First-principles data

We ran r2SCAN meta-GGA on a near-interfacial Ge DB with three back bonds to Si in a stack of SiO₂ on strain-relaxed (001) Si₀.₇₅Ge₀.₂₅ (0.5 Å into the Si0.75Ge0.25 from interface 2, total charge 0, reaction: Ge• + H2 → Ge-H + H) (remark: one path at one site in one model; the released atom ends up bonded, not free; the reactants have a lower arrangement; the same calculation in HSE06 missed its lab check) and found that its forward activation energy is 0.18 eV and its energy of reaction (final minus initial state) is -0.69 eV.
We ran r²SCAN+rVV10 on V_O defect in the interface region of a-HfO₂ on a-InGaZnO₄ (6.7 Å into the amorphous InGaZnO4 from interface 2, total charge 0, reaction: the O vacancy + H2 → 2 H on its cations) (remark: one path at one site in one model; may include a change elsewhere in the stack; the reactants have a lower arrangement; not checked against measurements) and found that its forward activation energy is 0.76 eV.
We ran HSE06 hybrid DFT on V_O defect in the interface region of a-HfO₂ on a-InGaZn₄O₇ (6.6 Å into the amorphous InGaZn4O7 from interface 2, total charge +2, reaction: H in the O vacancy + H on a nearby anion → the vacancy + H2) (remark: one path at one site in one model; not checked against measurements) and found that its forward activation energy is 1.76 eV, its Ea,rev is 0.87 eV and its energy of reaction (final minus initial state) is 0.88 eV.
We ran HSE06 hybrid DFT on V_O defect in the interface region of a-SiO₂ on a-InGaZnO₄, interface model 2 (6.6 Å into the amorphous InGaZnO4 from interface 1, total charge 0, reaction: the O vacancy + H2 → 2 H on its cations) (remark: one path at one site in one model; not checked against measurements) and found that its forward activation energy is 1.25 eV, its Ea,rev is 1.94 eV and its energy of reaction (final minus initial state) is -0.69 eV.
We ran r²SCAN+rVV10 on normal Al-O bond near the interface of a-Al₂O₃ on a-In₃GaZn₂O₈ (0.0 Å into the amorphous Al2O3 from interface 1, total charge 0, reaction: among the atoms of Al-O + H2, a step that breaks In-O, In-O, Zn-O, O-Al, O-Al, Al-O and H-H and forms Ga-H, Ga-O, In-H, Zn-O, Zn-O, O-Al, O-H and Al-O) (remark: one path at one site in one model; a more direct path may be much lower; may include a change elsewhere in the stack; not checked against measurements) and found that its forward activation energy is 2.54 eV and its Ea,rev is 2.19 eV.
We ran RPBE on a regular Si-O bond near the interface of SiO2 on GaN(1-100) (1.3 Å into the amorphous SiO2 from interface 1, total charge 0, reaction: Si-O + H2 → Si-H + H-O) (remark: one path at one site in one model; not checked against measurements) and found that its forward activation energy is 2.68 eV, its Ea,rev is 1.27 eV and its energy of reaction (final minus initial state) is 1.41 eV.
When an N vacancy near the interface of Si₃N₄ on polar GaN surfaces (1.5 Å into the amorphous Si3N4 from interface 1, the Ga face, (0001), of GaN against Si3N4, total charge +1, reaction: the N vacancy + H2 → 2 H on its cations) is calculated with r2SCAN meta-GGA (remark: one path at one site in one model; the bonds that change differ from those named; not checked against measurements), the forward activation energy is 0.48 eV, the Ea,rev is 0.98 eV and the energy of reaction (final minus initial state) is -0.50 eV.
We ran HISS on a Si dangling bond (backed by three Si, a model of the Pb1 centre) near the interface of Si₄O₅N₂/Si(001) (1.0 Å into the Si from interface 2, total charge 0, reaction: Si-H + H2O → Si-OH + H2) (remark: one path at one site in one model; the bonds that change differ from those named; not checked against measurements) and found that its forward activation energy is 2.07 eV.
When a Si dangling bond (backed by two Si and one O) near the interface of Al2O3 on Si(001) (0.6 Å into the Si from interface 2, the lower (001) face of Si against Al2O3, total charge +1, reaction: Si-H + H on an anion → bare Si + H2) is calculated with HISS (remark: one path at one site in one model; the reactants have a lower arrangement; the same calculation in HSE06 missed its lab check), the forward activation energy is 0.50 eV and the energy of reaction (final minus initial state) is 0.22 eV.
We ran r2SCAN meta-GGA on a carbon dangling bond back-bonded to three silicon atoms near the interface of SiO₂ on the polar basal faces of 4H-SiC (model #4) (0.8 Å into the 4H-SiC from interface 2, the C face, (000-1), of 4H-SiC against SiO2, total charge 0, reaction: C• + H2 → C-H + H) (remark: one path at one site in one model; the same calculation in HSE06 missed its lab check) and found that its forward activation energy is 0.41 eV, its Ea,rev is 0.30 eV and its energy of reaction (final minus initial state) is 0.12 eV.
We ran HSE06 hybrid DFT on an O vacancy near the interface of amorphous Al₂O₃ on the (001) surface of bixbyite In₂O₃ (4.8 Å into the bixbyite In2O3 from interface 2, total charge +1, reaction: H in the O vacancy → the vacancy + H on a nearby anion) (remark: one path at one site in one model; not checked against measurements) and found that its forward activation energy is 1.52 eV, its Ea,rev is 0.96 eV and its energy of reaction (final minus initial state) is 0.56 eV.
We ran r2SCAN meta-GGA on V_O near the GeO₂/Ge(001) interface (0.6 Å into the amorphous GeO2 from interface 1, total charge 0, reaction: Ge-Ge + H2O → Ge-OH + H-Ge) (remark: one path at one site in one model; an end point may not be fully relaxed; may include a change elsewhere in the stack; the path dips below its start; not checked against measurements) and found that its forward activation energy is 0.53 eV and its energy of reaction (final minus initial state) is -0.47 eV.
When an O vacancy near the amorphous Al₂O₃/β-Ga₂O₃(2̄01) interface (1.1 Å into the β-Ga2O3 from interface 1, total charge +1, reaction: H in the O vacancy → the vacancy + H on a nearby anion) is calculated with HISS (remark: one path at one site in one model; not checked against measurements), the forward activation energy is 1.76 eV.
When a Si dangling bond (three O back bonds) near the SiO₂/Si(001) interface (model 2) (2.6 Å into the amorphous SiO2 from interface 1, total charge 0, reaction: Si• + NH3 → Si-NH2 + H) is calculated with HISS (remark: one path at one site in one model; the released atom ends up bonded, not free; an end point may not be fully relaxed; a higher saddle may be missing; more than one step, with one saddle converged; not checked against measurements), the forward activation energy is 0.47 eV.
We ran r2SCAN meta-GGA on a Si dangling bond (backed by two Si and one O) near the interface of HfO2/SiO2 on Si(001) (0.5 Å into the Si from interface 4, the lower (001) face of Si against SiO2, total charge -1, reaction: Si-H + H in a bond of the channel → bare Si + H2) (remark: one path at one site in one model; the bonds that change differ from those named; the same calculation in HSE06 missed its lab check) and found that its forward activation energy is 1.41 eV.
When an O vacancy near the interface of amorphous HfO2 on amorphous SiO2 (1.5 Å into the amorphous SiO2 from interface 1, total charge 0, reaction: the O vacancy + H2 → 2 H on its cations) is calculated with r²SCAN+rVV10 (remark: one path at one site in one model; the H2 is bound to the site; not checked against measurements), the forward activation energy is 0.13 eV, the Ea,rev is 0.81 eV and the energy of reaction (final minus initial state) is -0.68 eV.
We ran HSE06 hybrid DFT on an O vacancy near the interface of amorphous Al2O3 on amorphous InGaZnO4 (6.4 Å into the amorphous InGaZnO4 from interface 1, total charge 0, reaction: the O vacancy + H2 → 2 H on its cations) (remark: one path at one site in one model; an end point may not be fully relaxed; more than one step, with one saddle converged; not checked against measurements) and found that its forward activation energy is 1.59 eV and its Ea,rev is 1.05 eV.
When a regular O atom near the interface of amorphous HfO2 on amorphous In3GaZn2O8 (0.5 Å into the amorphous In3GaZn2O8 from interface 1, total charge +1, reaction: O-H → H on another O, sought towards the channel's middle) is calculated with HISS (remark: one path at one site in one model; the reactants have a lower arrangement; not checked against measurements), the forward activation energy is 0.27 eV and the energy of reaction (final minus initial state) is -0.55 eV.
When a regular O atom near the interface of amorphous Al2O3 on ZnO(11-20) (1.3 Å into the amorphous Al2O3 from interface 2, total charge +1, reaction: O-H → H on another O, sought towards the channel's middle) is calculated with r2SCAN meta-GGA (remark: one path at one site in one model; the reactants have a lower arrangement; not checked against measurements), the forward activation energy is 0.05 eV and the energy of reaction (final minus initial state) is -0.49 eV.
When a Si dangling bond (back-bonded to two Ge and one O) near the HfO₂/SiO₂/Si₀.₇₅Ge₀.₂₅(001) interface with Si₀.₇₅Ge₀.₂₅ strained to Si (0.4 Å into the Si0.75Ge0.25 from interface 4, the lower (001) face of Si0.75Ge0.25 against SiO2, total charge 0, reaction: Si-H + HF → Si-F + H2) is calculated with HSE06 hybrid DFT (remark: one path at one site in one model; the molecule starts bonded to another atom; an end point may not be fully relaxed; not checked against measurements), the forward activation energy is 1.90 eV.
We ran HSE06 hybrid DFT on a threefold-coordinated Ga with a dangling bond, bonded to two As and one O, near the interface of Al₂O₃ on the Ga-terminated GaAs(001) surface (0.8 Å into the GaAs from interface 1, the upper cation-terminated (001) face of GaAs against Al2O3, total charge 0, reaction: Ga• + H2 → Ga-H + H) (remark: one path at one site in one model; the released atom ends up bonded, not free; not checked against measurements) and found that its forward activation energy is 0.72 eV, its Ea,rev is 0.85 eV and its energy of reaction (final minus initial state) is -0.13 eV.
We ran HISS on a Si dangling bond (backed by one Ge, one O and one Si) near the interface of HfO2/SiO2 on Si0.5Ge0.5(001) strained to Si (0.4 Å into the Si0.5Ge0.5 from interface 4, the lower (001) face of Si0.5Ge0.5 against SiO2, total charge +1, reaction: Si-H + H on an anion → bare Si + H2) (remark: one path at one site in one model; the reactants have a lower arrangement; the same calculation in HSE06 missed its lab check) and found that its forward activation energy is 1.06 eV and its energy of reaction (final minus initial state) is 0.28 eV.
When a regular O atom near the interface of amorphous Al2O3 on amorphous InGaZn4O7 (0.4 Å into the amorphous Al2O3 from interface 2, total charge +1, reaction: O-H → H on another O, sought towards the channel's middle) is calculated with r2SCAN meta-GGA (remark: one path at one site in one model; not checked against measurements), the forward activation energy is 0.35 eV, the Ea,rev is 0.54 eV and the energy of reaction (final minus initial state) is -0.19 eV.
When a near-interface O dangling bond bonded to two Hf for a-HfO₂ on 1L-WS₂ (1.1 Å into the amorphous HfO2 from interface 2, total charge 0, reaction: O-H + H′2 → O-H′ + HH′) is calculated with HISS (remark: one path at one site in one model; not checked against measurements), the forward activation energy is 3.05 eV, the Ea,rev is 3.06 eV and the energy of reaction (final minus initial state) is 0.00 eV.
When a regular Hf-O bond near the interface of orthorhombic Hf0.5Zr0.5O2(100) on amorphous SiO2 (0.2 Å into the orthorhombic Hf0.5Zr0.5O2 from interface 1, total charge 0, reaction: among the atoms of Hf-O + H2O, a step that breaks Hf-O, O-Si and O-H and forms O-H) is calculated with r2SCAN meta-GGA (remark: one path at one site in one model; a more direct path may be much lower; not checked against measurements), the forward activation energy is 0.97 eV and the Ea,rev is 0.75 eV.
When a Si dangling bond (backed by three N) near the interface of Si3N4 on the polar faces of Al0.25Ga0.75N (1.0 Å into the amorphous Si3N4 from interface 2, the N face, (000-1), of Al0.25Ga0.75N against Si3N4, total charge +1, reaction: Si-H + H on an anion → bare Si + H2) is calculated with HISS (remark: one path at one site in one model; the bonds that change differ from those named; not checked against measurements), the forward activation energy is 1.98 eV.
We ran RPBE on the •Si≡Si3 defect near the Si₂N₂O/Si(001) interface (1.0 Å into the Si from interface 2, total charge 0, reaction: Si-H + HF → Si-F + H2) (remark: one path at one site in one model; the bonds that change differ from those named; not checked against measurements) and found that its forward activation energy is 1.44 eV, its Ea,rev is 1.96 eV and its energy of reaction (final minus initial state) is -0.53 eV.
When a Si dangling bond (backed by two Si and one Ge, a model of the Pb1 centre) near the interface of SiO₂/Si₀.₅Ge₀.₅(001) interface with the Si₀.₅Ge₀.₅ strained to Si (1.0 Å into the Si0.5Ge0.5 from interface 1, total charge 0, reaction: Si-H → bare Si + H in a nearby bond) is calculated with RPBE (remark: one path at one site in one model; the same calculation in HSE06 missed its lab check), the forward activation energy is 2.39 eV, the Ea,rev is 0.57 eV and the energy of reaction (final minus initial state) is 1.82 eV.
We ran HSE06 hybrid DFT on an O vacancy near the interface of Hf0.5Zr0.5O2/SiO2 on Si(001) (1.1 Å into the amorphous Hf0.5Zr0.5O2 from interface 2, the first interface of SiO2 with Hf0.5Zr0.5O2, total charge +1, reaction: H in the O vacancy → the vacancy + H on a nearby anion) (remark: one path at one site in one model; not checked against measurements) and found that its forward activation energy is 3.01 eV, its Ea,rev is 0.49 eV and its energy of reaction (final minus initial state) is 2.52 eV.
We ran HISS on an N dangling bond (backed by three Ga) near the interface of Al2O3 on GaN(0001) (1.1 Å into the GaN from interface 2, the N face, (000-1), of GaN against Al2O3, total charge 0, reaction: among the atoms of N• + H2, a step that breaks N-H and forms N-H) (remark: one path at one site in one model; a more direct path may be much lower; the dangling bond's spin starts on another atom; not checked against measurements) and found that its forward activation energy is 0.56 eV and its Ea,rev is 0.56 eV.
We ran r2SCAN meta-GGA on V_O defect in the interface region of a-HfO₂ on a-InGa₃Zn₂O₈ (6.3 Å into the amorphous InGa3Zn2O8 from interface 1, total charge +1, reaction: H in the O vacancy → the vacancy + H on a nearby anion) (remark: one path at one site in one model; not checked against measurements) and found that its forward activation energy is 1.07 eV.
When a Si dangling bond (backed by two Si and one O) near the interface of HfO2 on Si(001) (0.6 Å into the Si from interface 2, the lower (001) face of Si against HfO2, total charge 0, reaction: Si• + H2 → Si-H + H) is calculated with RPBE (remark: one path at one site in one model; the released atom ends up bonded, not free; the same calculation in HSE06 missed its lab check), the forward activation energy is 0.74 eV, the Ea,rev is 0.80 eV and the energy of reaction (final minus initial state) is -0.05 eV.